First-principles data

| formula | system | method | remark | result |
|---|---|---|---|---|
| reaction Mo((CH3)3CN)2(N(CH3)2)2* → Mo((CH3)3CN)2(CH3NCH2)(N(CH3)2)* + H* on Mo(321) precovered with 3.0 N(CH3)2 per nm² | 1.67 nm² cell | r²SCAN+rVV10//rev-vdW-DF2 | the same calculation in rev-vdW-DF2 missed its lab check on clean surfaces' barriers; it binds differently on the clean surface; the clean surface's value is doubtful; further bonds break past the saddle | change in transition-state energy from the clean surface, with both energies relative to the gas 4.56 eV |
| gas-phase dissociative ionization e⁻ + InMe(NMe2)2 → InMe(NMe2) + NMe2⁺ (rearranged) + 2 e⁻ | - | r²SCAN-D4//ωB97X-D3(BJ) | not checked against measurements | minimum energy thermochemically required for the reaction at 0 K 8.15 eV |
| amorphous In-Ga-Zn-O (In:Ga:Zn = 1:3:2) | O atom (of a hydroxyl; neighbours In at 2.09 Å (which has 5 O), In at 2.16 Å (6 O); H at 0.986 Å; 0.99 Å from the defect) at interstitial H (charge +1; as a hydroxyl; nearest metals Ga at 2.4 Å, In at 2.5 Å, In at 2.5 Å, Zn at 2.7 Å and Ga at 2.9 Å) | LAK on r²SCAN geometries | such values missed their lab check; a learned potential made the glass | ¹⁷O QCC (C_Q) 6.65 MHz; electric field gradient asymmetry parameter 0.46 |
| HCl adsorbed on Si-terminated tetragonal WSi2(112) precovered with 7.2 N per nm² | 1.24 nm² cell | rev-vdW-DF2 | the surface itself rearranges; an adsorbed state may be short-lived | q$_{Bader}$(ads) 0.05 e; change in work function due to adsorption -0.46 eV; highest harmonic wavenumber of the adsorbate 2795 cm⁻¹ |